Computed values

Task: estimate the DD-RSH-CAM result for Zn on In's site in bixbyite In2O3 (Ia-3) (on the 24d site with 6 O neighbours at a mean 2.19 Å) (remark: the host's gap may be too wide; this method missed its lab check).
Answer: transition level above valence band (+2/+1) 1.75 eV, transition level below conduction band (+2/+1) 1.92 eV, transition level above valence band (+1/-1) 2.01 eV and transition level below conduction band (+1/-1) 1.66 eV

Task: estimate the HSE06-D3(BJ)//r²SCAN+rVV10 result for the reaction [C5H7O2]* + Hf(OiPr)4 → OiPr* + [C5H7O2]Hf(OiPr)3 (Hf(OiPr)4 = tetraisopropoxohafnium) at a full inhibitor layer of acetylacetone (enol) (bound by Hacac + NH2* → C5H7O2* + NH3; 3.4 per nm²) on amorphous Si3N4 with surface densities of 4.3 NH2 and 4.3 NH per nm² (1.16 nm² cell) (remark: not checked against measurements; crowded by its periodic images; from a constrained structure, not a true saddle; its edge-sharing tetrahedra may be unusually reactive; one patch of a glass that a learned potential made; the slab has a lower form).
Answer: activation barrier (from the adsorbed state) 5.98 eV

Q: What does r²SCAN+rVV10 give for an F atom (bonded to 3 Ru of the surface) of the adsorbed product of the step WF6 → WF5* + F* on clean Ru(0001) (coverage 0.99 per nm²) (remark: the product may have lower forms)?
A: The shortest bond length F-Ru (to the surface) is 2.22 Å, the longest bond length F-Ru (to the surface) is 2.27 Å and the height above the adsorbate-free surface's top heavy atom is 1.6 Å.

Q: What does ωB97M-V//ωB97X-D3(BJ) give for the gas-phase dissociation La(iPr-fmd)2⁺ → La(iPr-fmd)⁺ (rearranged) + iPr-fmd (iPr-fmd: N,N'-diisopropylformamidinato) (remark: not checked against measurements)?
A: The dissociation energy at 0 K is 5.36 eV.

Task: estimate the r2SCAN result for an In atom (bonded to 5 O at 2.07 to 2.18 Å) in a-InGaZnO4 (low density, 5.53 g/cc) (defect-free, quenched sample 7) (remark: such values missed their lab check, which had only other elements; a learned potential made the glass).
Answer: quadrupole coupling C_Q of ¹¹⁵In 287 MHz and field-gradient asymmetry η 0.53

Q: What does r²SCAN+rVV10 give for the reaction Si2H6 → SiH2(SiH3)* + H* on buckled-dimer p(2×2) phase of the clean (100) face of silicon (1.18 nm² cell)?
A: The Si-Si distance at the transition state (a bond that the reaction forms) is 2.97 Å, the H-Si distance at the transition state (a bond that the reaction forms) is 1.85 Å, the Si-H distance at the transition state (a bond that the reaction breaks) is 1.62 Å, the lower bound on the transition state's imaginary frequency is 86 cm-1 and the zero-point correction to the transition-state energy (relative to the separated reactants) is -0.02 eV.

Task: estimate the B3LYP-D4/C-PCM result for the second intermediate in the aqueous cleavage of the Si-Si bond of Si(OH)3-SiH3 (a cluster model of silicon) by F⁻ (no further explicit waters, etchant at 1 mol/L, associative path; at this point: with the bond broken and a new group on the center).
Answer: Si-Si distance (bond to the leaving group) 3.944 Å, Si-F distance (new bond) 1.614 Å and angle between the new bond and the bond to the leaving group 108 degrees

Task: estimate the ωB97M-V//ωB97X-D3(BJ) result for gaseous AlFBr⁻ (anion of: bromofluoroaluminium).
Answer: ground-state spin multiplicity 1

Task: estimate the r2SCAN result for a Si vacancy paired with a S-on-O substitution (V_Si–S_O) in α-quartz silicon dioxide (charge -2).
Answer: Bader charge of O (one atom 3.7 Å from the defect's centre) -1.62 e, Bader charge of O (one atom 4.3 Å from the defect's centre) -1.62 e, Bader charge of O (mean over 2 atoms 4.8 Å from the defect's centre) -1.62 e and Bader charge of O (one atom 5.0 Å from the defect's centre) -1.63 e

Q: What does rev-vdW-DF2 give for adsorbed cyclo-CCCH2CH2CHCHCHCH2 on the (211) surface of rhodium (remark: this method missed its lab check)?
A: The formation energy (against CH4(g) and H2(g)) is 6.03 eV.

Q: What does optB88-vdW//r²SCAN+rVV10 give for the reaction O-H* + SiMe3(NHSiMe3) → O-SiMe3* + SiMe3(NH2) (SiMe3(NHSiMe3) = hexamethyldisilazane) on a-HfO2 (6.7 OH/nm²) (1.19 nm² cell) (remark: r2SCAN+rVV10 missed its lab check on barriers; a lower path may exist; one patch of a glass that a learned potential made)?
A: The activation barrier (from the adsorbed state) is 0.91 eV and the transition-state energy (relative to the separated reactants) is -0.30 eV.

Task: estimate the optB88-vdW//rev-vdW-DF2 result for CH3CHC_ad → CH2CHC_ad + H_ad on Al-terminated γ-TiAl (110) (remark: not checked against measurements).
Answer: reaction energy (each species adsorbed separately) -0.01 eV

Task: estimate the PBEsol result for a Cu self-adatom on Cu(100) with 25 at.% Zn in the outermost layer (remark: the same calculation in r2SCAN+rVV10 missed its lab check on metal adatoms; the added element's arrangement is assumed).
Answer: adsorption energy from the free atom (negative if bound) -3.298 eV

Task: estimate the r²SCAN+rVV10//rev-vdW-DF2 result for NHN(a) → N2(a) + H(a) on the Ir(211) facet (remark: not checked against measurements).
Answer: reaction energy (each species adsorbed separately) -1.09 eV

Q: What does r²SCAN+rVV10 give for the band of the rock of CH3 bonded to N (the 2nd highest in wavenumber of 3 such; 3 modes per cell) at the reacting site after the step Si-H* + Hf(NMe2)4 → Si-Hf(NMe2)3* + HNMe2 on Si0.5Ge0.5(100)-(2×1), with one H on each dimer atom (1.2 nm² cell) (remark: not checked against measurements; this method's intensities are noisy on Si and Ge, and weak ones by twofold or more; one random arrangement of the alloy; the product may have lower forms)?
A: The infrared intensity (per cell, field normal to the surface) is 6.3 km/mol.

Q: What does PBEsol give for diffusion of La-site Sn via La vacancies in hexagonal lanthana (path: the lowest for long-range travel within one plane, charge -2) (remark: not checked against measurements)?
A: The migration barrier is 1.50 eV.

Q: What does PBE0-D3(BJ) on r²SCAN+rVV10 geometries give for one He atom in TiO2 in non-crystalline form (at one cell's bottleneck, in a ring of 5 Ti and 5 O atoms, centred 1.63 Å from the nearest atom of the undisturbed glass, closest contact He to O 2.17 Å) (remark: not checked against measurements; a learned potential made the glass; bonds of the glass change)?
A: The barrier to permeation (highest point of the easiest path through the glass, relative to the free gas) is 0.92 eV and the barrier to diffusion (highest point of the easiest path through the glass, relative to the lowest site) is 0.90 eV.

Q: What does r²SCAN on r²SCAN+rVV10 geometries give for an isolated slab with 5 metal-atom layers built from bulk P21/c Hf0.5Zr0.5O2 in the (-111) orientation (Hf and Zr in alternate planes, with 6 H2O taken up on each face per 44 Å² cell) (remark: not checked against measurements; some molecules are loosely bound and turn easily; sensitive to the arrangement of H)?
A: The magnitude of the difference between its faces' vacuum levels is 0.04 eV.

Q: What does HSE06 ΔSCF on r²SCAN geometries give for a Ga atom (neighbours O at 1.83, 1.85, 1.86 and 1.90 Å; nearest metal Ga at 2.97 Å) in amorphous In-Ga-Zn-O (In:Ga:Zn = 2:3:1) (defect-free, quenched sample 1) (remark: not checked against measurements; a learned potential made the glass)?
A: The core-level Ga 2p binding-energy shift (relative to its element's mean in the defect-free film) is 0.26 eV.

Task: estimate the rev-vdW-DF2//r²SCAN+rVV10 result for the reaction H(g) + Cl* → HCl(g) (abstraction by a radical) at a surface Si atom at a step's edge on 4H-SiC(000-1) with single-bilayer steps and hydrogen passivation everywhere but the reaction site (a neighbouring Si bears H, 2.62 nm² cell) (remark: r2SCAN+rVV10 missed its lab check on barriers).
Answer: activation barrier (from the adsorbed state) 0.29 eV, transition-state energy (relative to the separated reactants) 0.19 eV, reverse barrier (from the adsorbed products) 0.28 eV and overall barrier (largest rise from any state to a later one, desorption included) 0.29 eV

Task: estimate the r²SCAN+rVV10 result for wurtzite GaN with Zn on 4.17% of the cation sites and Si on 4.17% of the cation sites (stress-free, one quasi-random Ga44Zn2Si2N48 cell, single domain) (remark: not checked against measurements).
Answer: elastic constant C11 363 GPa, elastic constant C12 137 GPa, elastic constant C13 99 GPa, elastic constant C33 404 GPa and elastic constant C44 97 GPa

Q: What does r2SCAN give for an O atom (bonded to 2 In and 2 Ga; 2.41 Å from the defect) at an O vacancy holding one H (charge -1; as H on metal; the missing O was bonded to 2 In and 1 Ga; nearest metals Ga at 1.5 Å, In at 2.0 Å, In at 2.4 Å, Ga at 3.0 Å and Ga at 3.4 Å) in amorphous In-Ga-O with In:Ga = 1:2 (remark: such values missed their lab check; a learned potential made the glass; metals trap two of the electrons, and in HSE06 such forms are almost never as stable as charge +1)?
A: The quadrupole coupling C_Q of ¹⁷O is 2.71 MHz and the field-gradient asymmetry η is 0.69.

Task: estimate the HSE06 on r²SCAN+rVV10 geometries result for wurtzite Al0.75Sc0.25N with Mg on 2.08% of the cation sites and O on 2.08% of the anion sites (stress-free, one quasi-random Al35Sc12MgN47O cell, uniform polarization reversal through the layered hexagonal structure) (remark: not checked against measurements).
Answer: switching barrier 118.7 meV per formula unit

Task: estimate the r2SCAN result for cobalt (P6_3/mmc).
Answer: lattice constant a 2.469 Å and lattice constant c 4.014 Å